compound	system	theory	remark	mass-weighted distortion ΔQ (+1/0) [amu^½ Å]
aluminum substituting for zirconium near the interface of amorphous ZrO₂ on amorphous Al₂O₃	1.3 Å into the amorphous ZrO2 from interface 1, at a site bonded to 7 O	DFT-HSE06	one site in one model; a metastable level; involves a charge at which the stack's own anions bond to each other; not converged with the cell's size; this method missed its lab check; includes rebonding	19.6